Simulation summary

With HISS, we obtain for Hf2Zr2RuRh3 [P1] (remark: doubtful: it includes the strain energy of another functional's geometry) a relative energy taking the Amm2 atomic ordering with 40% unlike-species pairs as zero of 43.27 meV atom⁻¹.